{"formula": "a-In–Ga–Zn–O with cation ratio In:Ga:Zn = 1:2:1", "case": "Zn atom (with a share of the trapped electrons; neighbours O at 1.97, 2.05 and 2.08 Å; nearest metal Ga at 2.48 Å; 2.02 Å from the defect) at an O vacancy (charge 0; the missing O was bonded to 2 Ga and 2 Zn; nearest metals Ga at 1.3 Å, Zn at 1.8 Å, Zn at 2.0 Å, Ga at 2.4 Å and Ga at 3.2 Å)", "xc": "r2SCAN ΔSCF", "remark": "not checked against measurements; a learned potential made the glass; includes a lasting rearrangement of the glass", "zinc 2p core-level binding energy minus its mean value in the film without defects [eV]": 0.36}
{"formula": "a-In–Ga–Zn–O with cation ratio In:Ga:Zn = 1:3:6", "case": "Zn atom (with a share of the trapped electrons; neighbours O at 1.99, 2.03 and 2.15 Å; nearest metal Zn at 2.41 Å; 2.61 Å from the defect) at interstitial H (charge -1; as a hydroxyl; nearest metals Zn at 2.6 Å, Zn at 2.6 Å, Zn at 2.6 Å, Ga at 2.6 Å and Zn at 2.8 Å)", "xc": "HSE06 ΔSCF on r2SCAN geometries", "remark": "not checked against measurements; a learned potential made the glass; it may ionize in a larger cell; metals trap two of the electrons, and in HSE06 such forms are almost never as stable as charge +1; includes a lasting rearrangement of the glass; without the cell's charged background, about 0.2 eV higher per unit of positive charge", "zinc 2p core-level binding energy minus its mean value in the film without defects [eV]": -0.06}
{"formula": "amorphous In-Zn-O with In:Zn = 1:5", "case": "Zn atom (neighbours O at 1.91, 1.95, 1.98 and 2.02 Å; nearest metal Zn at 2.66 Å; 3.19 Å from the defect) at an O vacancy (charge +2; the missing O was bonded to 2 In and 2 Zn; nearest metals In at 2.2 Å, Zn at 2.2 Å, In at 2.4 Å, Zn at 2.5 Å and Zn at 3.2 Å)", "xc": "r2SCAN ΔSCF", "remark": "not checked against measurements; a learned potential made the glass; the structure isn't a minimum in HSE06; without the cell's charged background, about 0.2 eV higher per unit of positive charge", "zinc 2p core-level binding energy minus its mean value in the film without defects [eV]": 0.09}
{"formula": "a-Al₂O₃ on a-InGaZnO₄", "case": "Zn atom (bonded to 4 O at 1.94 to 2.05 Å; 2.9 Å from the defect's centre; 0.3 Å into the amorphous InGaZnO4 from the interface) at C on O's site with added H (charge +7; 2.8 Å into the amorphous InGaZnO4 from the interface) in a stack", "xc": "PBEsol ΔSCF on HSE06 geometries", "remark": "atoms' shifts narrowly missed their lab check; one small model of the interface; includes a wider rearrangement of the stack; an unsure alignment; atoms move off their sites", "Zn 2p core-level shift (CLS) referenced to the same atom in the defect-free cell [eV]": 2.12, "Zn 2p core-level shift in the initial-state approximation, with respect to the same atom in the absence of the defect [eV]": 2.08, "Zn 2p chemical shift due to final-state effects, relative to the same atom in the defect-free system [eV]": 0.04}
{"formula": "cuprite cuprous oxide", "case": "Zn substituting for Cu next to Cl substituting for O (Zn_Cu–Cl_O), charge 0, atom: Zn with 1 O at 1.92 Å and 2 Cu at 2.36 to 2.37 Å, part of the defect", "xc": "HSE06 ΔSCF on r2SCAN geometries", "remark": "such values missed their lab check, which had only other elements", "Zn 2p core-level shift with respect to Zn_Cu in the +1 charge state [eV]": -1.49}
{"formula": "a-In–Ga–Zn–O with cation ratio In:Ga:Zn = 2:1:3", "case": "Zn atom (neighbours O at 1.93, 1.94, 1.98 and 2.43 Å; nearest metal Zn at 2.92 Å; 3.85 Å from the defect) at an O vacancy (charge +2; the missing O was bonded to 3 In and 1 Zn; nearest metals Zn at 2.1 Å, In at 2.2 Å, In at 2.4 Å, In at 2.6 Å and In at 3.5 Å)", "xc": "r2SCAN ΔSCF", "remark": "not checked against measurements; a learned potential made the glass; includes a lasting rearrangement of the glass; without the cell's charged background, about 0.2 eV higher per unit of positive charge", "zinc 2p core-level binding energy minus its mean value in the film without defects [eV]": 0.37}
{"formula": "amorphous Ga-Zn-O with Ga:Zn = 1:2", "case": "Zn atom (with a share of the trapped electrons; neighbours O at 1.95, 1.95 and 2.02 Å; nearest metal Ga at 2.51 Å; 1.42 Å from the defect) at an O vacancy (charge 0; the missing O was bonded to 1 Ga and 3 Zn; nearest metals Zn at 1.4 Å, Ga at 1.7 Å, Zn at 1.9 Å, Zn at 2.4 Å and Zn at 3.4 Å)", "xc": "HSE06 ΔSCF on r2SCAN geometries", "remark": "not checked against measurements; a learned potential made the glass", "zinc 2p core-level binding energy minus its mean value in the film without defects [eV]": -0.42}
{"formula": "amorphous In-Ga-Zn oxide (In:Ga:Zn = 3:1:1)", "case": "Zn atom (neighbours O at 1.89, 1.96 and 2.05 Å; H at 1.61 Å; nearest metal In at 2.93 Å; 1.61 Å from the defect) at interstitial H (charge -1; as H on metal; nearest metals Zn at 1.6 Å, In at 1.9 Å, In at 3.0 Å, In at 3.4 Å and In at 3.5 Å)", "xc": "HSE06 ΔSCF on r2SCAN geometries", "remark": "not checked against measurements; a learned potential made the glass; usually not the lowest form at this charge; without the cell's charged background, about 0.2 eV higher per unit of positive charge", "zinc 2p core-level binding energy minus its mean value in the film without defects [eV]": 0.04}
{"formula": "amorphous In-Zn-O with In:Zn = 1:2", "case": "Zn atom (neighbours O at 1.91, 1.99 and 2.11 Å; H at 1.63 Å; nearest metal Zn at 2.67 Å; 1.63 Å from the defect) at an O vacancy holding one H (charge +1; as H on metal; the missing O was bonded to 1 In and 3 Zn; nearest metals Zn at 1.9 Å, Zn at 1.9 Å, In at 2.4 Å, Zn at 2.8 Å and In at 3.0 Å)", "xc": "LAK ΔSCF on r2SCAN geometries", "remark": "not checked against measurements; a learned potential made the glass; includes a lasting rearrangement of the glass; without the cell's charged background, about 0.2 eV higher per unit of positive charge", "zinc 2p core-level binding energy minus its mean value in the film without defects [eV]": 0.42}
{"formula": "amorphous Ga-Zn-O with Ga:Zn = 5:1", "case": "Zn atom (neighbours O at 1.99, 1.99, 2.01 and 2.48 Å; H at 1.71 Å; nearest metal Ga at 2.82 Å; 1.71 Å from the defect) at interstitial H (charge -1; as H on metal; nearest metals Zn at 1.7 Å, Ga at 1.7 Å, Zn at 2.5 Å, Ga at 2.9 Å and Ga at 3.1 Å)", "xc": "HSE06 ΔSCF on r2SCAN geometries", "remark": "not checked against measurements; a learned potential made the glass; usually not the lowest form at this charge; without the cell's charged background, about 0.2 eV higher per unit of positive charge", "zinc 2p core-level binding energy minus its mean value in the film without defects [eV]": -0.24}
{"formula": "a-In–Ga–Zn–O with cation ratio In:Ga:Zn = 2:3:1", "case": "Zn atom (neighbours O at 1.85, 1.92, 1.99 and 2.11 Å; nearest metal Zn at 2.72 Å), sample 6, generated by quenching, no defect introduced", "xc": "LAK ΔSCF on r2SCAN geometries", "remark": "not checked against measurements; a learned potential made the glass", "zinc 2p core-level binding energy minus its mean value in the film without defects [eV]": -0.07}
{"formula": "amorphous HfO2 on amorphous In3GaZn2O8", "case": "Zn atom (bonded to 1 H at 1.79 Å and 3 O at 1.90 to 1.98 Å; bonded to the added H; 1.4 Å into the amorphous In3GaZn2O8 from the interface) at an O vacancy with added 2 H (charge +2; 0.4 Å into the amorphous In3GaZn2O8 from the interface) in a stack", "xc": "PBEsol ΔSCF on HSE06 geometries", "remark": "atoms' shifts narrowly missed their lab check; one small model of the interface", "Zn 2p chemical shift from the average binding energy in the bulk-like region of the amorphous In₃GaZn₂O₈ in the absence of the defect [eV]": 0.76, "Zn 2p core-level shift in the initial-state approximation, relative to the average for atoms inside the amorphous In₃GaZn₂O₈ in the absence of the defect [eV]": 1.10, "core-hole screening part of the zinc 2p XPS peak shift from the mean position inside the defect-free amorphous In₃GaZn₂O₈ layer [eV]": -0.34}